Computed values

hexagonal Zn(0001)/cubic HfPdSn(110) interface by r²SCAN+rVV10 → smallest cross-interface atomic separation 2.58 Å, interface dipole potential step ΔV -0.0237 eV
cubic FeCo(110)/cubic CsH(110) interface by r²SCAN+rVV10 → smallest cross-interface atomic separation 1.69 Å, interface dipole potential step ΔV 4.52 eV